We ran HSE06 on r2SCAN geometries on an O atom (bonded to 1 In and 2 Ga; 3.16 Å from the defect) at interstitial H (charge +1; as a hydroxyl; nearest metals Ga at 2.4 Å, Ga at 2.5 Å, Ga at 2.9 Å, In at 3.0 Å and Ga at 3.1 Å) in amorphous ternary oxide containing indium and gallium in a mole ratio of 1 to 5 (remark: such values missed their lab check; a learned potential made the glass; includes a lasting rearrangement of the glass) and found that its ¹⁷O NMR quadrupolar coupling parameter C_Q is 4.91 MHz. When an O atom (bonded to 3 In; to 4 In without the defect; 3.60 Å from the defect) at interstitial H (charge -1; as a hydroxyl; nearest metals In at 2.6 Å, In at 2.7 Å, In at 2.7 Å, In at 2.8 Å and In at 2.9 Å) in amorphous In₂O₃ is calculated with LAK on r2SCAN geometries (remark: such values missed their lab check; a learned potential made the glass; it may ionize in a larger cell; metals trap two of the electrons, and in HSE06 such forms are almost never as stable as charge +1; includes a lasting rearrangement of the glass), the ¹⁷O NMR quadrupolar coupling parameter C_Q is -4.56 MHz. When an O atom (bonded to 1 In and 3 Zn; to 1 In and 2 Zn without the defect; 3.19 Å from the defect) at interstitial H (charge +1; as a hydroxyl; nearest metals Zn at 2.5 Å, Zn at 2.6 Å, Zn at 2.6 Å, In at 2.6 Å and In at 2.8 Å) in amorphous ternary oxide containing indium and zinc in a mole ratio of 1 to 1 is calculated with LAK on r2SCAN geometries (remark: such values missed their lab check; a learned potential made the glass; the sign means little, as η is near 1), the ¹⁷O NMR quadrupolar coupling parameter C_Q is -3.45 MHz. We ran HSE06 on r2SCAN geometries on an O atom (bonded to 3 Ga; 2.67 Å from the defect) at an O vacancy holding two H (charge +2; as one H on metal and a hydroxyl; the missing O was bonded to 2 Ga and 1 Zn; nearest metals Ga at 1.8 Å, Ga at 1.9 Å, Zn at 2.6 Å, Ga at 2.9 Å and Ga at 3.7 Å) in amorphous InGaZnO_x (In/Ga/Zn molar ratio 1/4/1) (remark: such values missed their lab check; a learned potential made the glass) and found that its ¹⁷O NMR quadrupolar coupling parameter C_Q is 6.08 MHz. When an O atom (bonded to 2 Ga and 1 Zn; to 2 Ga and 2 Zn without the defect; 2.84 Å from the defect) at an O vacancy (charge +2; the missing O was bonded to 3 Ga; nearest metals Ga at 2.0 Å, Ga at 2.1 Å, Ga at 2.7 Å, Ga at 2.7 Å and Zn at 3.2 Å) in amorphous ternary oxide containing gallium and zinc in a mole ratio of 5 to 1 is calculated with HSE06 on r2SCAN geometries (remark: such values missed their lab check; a learned potential made the glass), the ¹⁷O NMR quadrupolar coupling parameter C_Q is -5.17 MHz. We ran HSE06 on r2SCAN geometries on an O atom (bonded to 3 Ga at 1.86 to 1.91 Å) in amorphous Ga-Zn oxide (Ga:Zn = 2:1) (defect-free, quenched sample 4) (remark: such values missed their lab check; a learned potential made the glass) and found that its ¹⁷O NMR quadrupolar coupling parameter C_Q is 4.13 MHz. When an O atom (bonded to 1 Ga and 2 Zn; 3.03 Å from the defect) at an O vacancy holding one H (charge -1; as H on metal; the missing O was bonded to 2 Ga and 1 Zn; nearest metals Ga at 1.9 Å, Zn at 2.1 Å, Ga at 2.6 Å, Zn at 3.0 Å and Zn at 3.1 Å) in amorphous ternary oxide containing gallium and zinc in a mole ratio of 1 to 1 is calculated with r2SCAN (remark: such values missed their lab check; a learned potential made the glass; metals trap two of the electrons), the ¹⁷O NMR quadrupolar coupling parameter C_Q is 5.71 MHz and the EFG asymmetry parameter η is 0.60. We ran r2SCAN on an O atom (bonded to 1 In, 1 Ga and 1 Zn; 3.27 Å from the defect) at an O vacancy (charge 0; the missing O was bonded to 2 In and 1 Ga; nearest metals Zn at 1.5 Å, Ga at 1.8 Å, In at 2.2 Å, In at 2.4 Å and In at 3.7 Å) in amorphous In-Ga-Zn oxide (In:Ga:Zn = 1:2:1) (remark: such values missed their lab check; a learned potential made the glass) and found that its ¹⁷O NMR quadrupolar coupling parameter C_Q is 5.25 MHz and its EFG asymmetry parameter η is 0.63. When an O atom (bonded to 4 Zn at 1.86 to 2.08 Å) in amorphous ternary oxide containing gallium and zinc in a mole ratio of 1 to 5 (sample 4, generated by quenching, no defect introduced) is calculated with HSE06 on r2SCAN geometries (remark: such values missed their lab check; a learned potential made the glass), the ¹⁷O NMR quadrupolar coupling parameter C_Q is 2.86 MHz. When an O atom (bonded to 1 In and 2 Ga; 3.22 Å from the defect) at an O vacancy with one H 2.1 Å away (charge -1; as H on metal; the missing O was bonded to 3 Ga; the metals nearest to the vacant site are Ga at 1.7 Å, In at 1.7 Å, Ga at 2.7 Å, Ga at 3.3 Å and Ga at 3.4 Å) in amorphous In-Ga oxide (In:Ga = 1:1) is calculated with HSE06 on r2SCAN geometries (remark: such values missed their lab check; a learned potential made the glass; metals trap two of the electrons, and in HSE06 such forms are almost never as stable as charge +1; includes a lasting rearrangement of the glass), the ¹⁷O NMR quadrupolar coupling parameter C_Q is 5.88 MHz. When an O atom (bonded to 3 In and 1 Ga at 2.00 to 2.24 Å) (the higher in coupling of 2 such) in amorphous ternary oxide containing indium and gallium in a mole ratio of 2 to 1 (sample 3, generated by quenching, no defect introduced) is calculated with HSE06 on r2SCAN geometries (remark: such values missed their lab check; a learned potential made the glass), the ¹⁷O NMR quadrupolar coupling parameter C_Q is 2.32 MHz. We ran LAK on r2SCAN geometries on an O atom (bonded to 1 In, 1 Ga and 1 Zn; 3.92 Å from the defect) at interstitial H (charge +1; as a hydroxyl; nearest metals Ga at 2.5 Å, In at 2.7 Å, Ga at 2.9 Å, In at 3.1 Å and Zn at 3.1 Å) in a-InGaZnO₄ obtained at a quenching rate of 3 K ps⁻¹ (remark: such values missed their lab check; a learned potential made the glass) and found that its ¹⁷O NMR quadrupolar coupling parameter C_Q is 4.69 MHz. When an O atom (bonded to 4 In; 3.68 Å from the defect) at interstitial H (charge -1; as a hydroxyl; nearest metals In at 2.4 Å, Zn at 2.5 Å, In at 2.7 Å, In at 2.9 Å and In at 2.9 Å) in amorphous In-Zn oxide (In:Zn = 5:1) is calculated with LAK on r2SCAN geometries (remark: such values missed their lab check; a learned potential made the glass; it may ionize in a larger cell; metals trap two of the electrons, and in HSE06 such forms are almost never as stable as charge +1), the ¹⁷O NMR quadrupolar coupling parameter C_Q is 1.66 MHz. We ran HSE06 on r2SCAN geometries on an O atom (bonded to 2 In and 3 Zn; to 1 In and 3 Zn without the defect; 3.87 Å from the defect) at an O vacancy holding two H (charge +2; as one H on metal and a hydroxyl; the missing O was bonded to 1 In and 2 Ga; nearest metals Ga at 1.9 Å, Ga at 2.2 Å, In at 2.8 Å, In at 3.4 Å and In at 3.5 Å) in amorphous In-Ga-Zn oxide (In:Ga:Zn = 3:1:1) (remark: such values missed their lab check; a learned potential made the glass) and found that its ¹⁷O NMR quadrupolar coupling parameter C_Q is 3.19 MHz. When an O atom (bonded to 1 Ga and 2 Zn; 3.31 Å from the defect) at an O vacancy holding one H (charge +1; as H on metal; the missing O was bonded to 2 In, 1 Ga and 1 Zn; nearest metals In at 2.0 Å, In at 2.1 Å, Ga at 2.7 Å, Zn at 2.9 Å and Zn at 3.0 Å) in amorphous InGaZnO_x (In/Ga/Zn molar ratio 3/2/1) is calculated with LAK on r2SCAN geometries (remark: such values missed their lab check; a learned potential made the glass), the ¹⁷O NMR quadrupolar coupling parameter C_Q is 4.71 MHz. We ran HSE06 on r2SCAN geometries on an O atom (bonded to 3 In and 1 Ga; 2.49 Å from the defect) at an O vacancy (charge 0; the missing O was bonded to 2 In and 1 Ga; nearest metals In at 1.5 Å, In at 2.0 Å, Ga at 2.1 Å, Ga at 3.2 Å and Zn at 3.4 Å) in amorphous InGaZnO_x (In/Ga/Zn molar ratio 2/1/2) (remark: such values missed their lab check; a learned potential made the glass) and found that its ¹⁷O NMR quadrupolar coupling parameter C_Q is -2.70 MHz. When an O atom (bonded to 3 In at 2.09 to 2.13 Å) in amorphous InGaZnO_x (In/Ga/Zn molar ratio 5/1/6) (sample 6, generated by quenching, no defect introduced) is calculated with r2SCAN (remark: such values missed their lab check; a learned potential made the glass), the ¹⁷O NMR quadrupolar coupling parameter C_Q is 4.21 MHz and the EFG asymmetry parameter η is 0.66. We ran HSE06 on r2SCAN geometries on an O atom (bonded to 2 In and 1 Zn; 3.17 Å from the defect) at interstitial H (charge -1; as H on metal; nearest metals In at 1.8 Å, In at 1.9 Å, In at 3.0 Å, In at 3.4 Å and Zn at 3.7 Å) in amorphous ternary oxide containing indium and zinc in a mole ratio of 2 to 1 (remark: such values missed their lab check; a learned potential made the glass; usually not the lowest form at this charge; includes a lasting rearrangement of the glass) and found that its ¹⁷O NMR quadrupolar coupling parameter C_Q is 5.00 MHz. When an O atom (bonded to 2 Ga and 2 Zn at 1.91 to 2.24 Å) in amorphous ternary oxide containing gallium and zinc in a mole ratio of 1 to 2 (sample 7, generated by quenching, no defect introduced) is calculated with r2SCAN (remark: such values missed their lab check; a learned potential made the glass; the sign means little, as η is near 1), the ¹⁷O NMR quadrupolar coupling parameter C_Q is -3.73 MHz and the EFG asymmetry parameter η is 0.91. We ran LAK on r2SCAN geometries on an O atom (bonded to 1 In and 2 Ga; 3.64 Å from the defect) at interstitial H (charge +1; as a hydroxyl; nearest metals Ga at 2.4 Å, In at 2.6 Å, In at 2.7 Å, In at 3.0 Å and Ga at 3.1 Å) in amorphous ternary oxide containing indium and gallium in a mole ratio of 1 to 2 (remark: such values missed their lab check; a learned potential made the glass) and found that its ¹⁷O NMR quadrupolar coupling parameter C_Q is 4.54 MHz. We ran r2SCAN on an O atom (bonded to 2 In and 2 Zn; 3.25 Å from the defect) at an O vacancy (charge +2; the missing O was bonded to 3 In and 1 Zn; nearest metals In at 2.2 Å, Zn at 2.2 Å, In at 2.5 Å, In at 2.5 Å and Zn at 3.2 Å) in amorphous ternary oxide containing indium and zinc in a mole ratio of 1 to 2 (remark: such values missed their lab check; a learned potential made the glass; includes a lasting rearrangement of the glass) and found that its ¹⁷O NMR quadrupolar coupling parameter C_Q is -3.15 MHz and its EFG asymmetry parameter η is 0.60. We ran LAK on r2SCAN geometries on an O atom (bonded to 1 In and 2 Ga; 3.77 Å from the defect) at interstitial H (charge +1; as a hydroxyl; nearest metals Ga at 2.4 Å, Ga at 2.5 Å, Ga at 2.9 Å, Ga at 2.9 Å and In at 3.4 Å) in amorphous InGaZnO_x (In/Ga/Zn molar ratio 2/3/1) (remark: such values missed their lab check; a learned potential made the glass) and found that its ¹⁷O NMR quadrupolar coupling parameter C_Q is 5.29 MHz. We ran r2SCAN on an O atom (bonded to 3 Ga at 1.77 to 1.95 Å) in amorphous Ga₂O₃ (sample 8, generated by quenching, no defect introduced) (remark: such values missed their lab check; a learned potential made the glass) and found that its ¹⁷O NMR quadrupolar coupling parameter C_Q is 5.44 MHz and its EFG asymmetry parameter η is 0.60. We ran HSE06 on r2SCAN geometries on an O atom (bonded to 1 In and 3 Zn; 3.21 Å from the defect) at interstitial H (charge -1; as a hydroxyl; nearest metals Zn at 2.5 Å, Zn at 2.5 Å, Zn at 2.5 Å, Zn at 2.6 Å and Zn at 3.1 Å) in amorphous In-Zn oxide (In:Zn = 1:5) (remark: such values missed their lab check; a learned potential made the glass; it may ionize in a larger cell; metals trap two of the electrons, and in HSE06 such forms are almost never as stable as charge +1) and found that its ¹⁷O NMR quadrupolar coupling parameter C_Q is 2.46 MHz.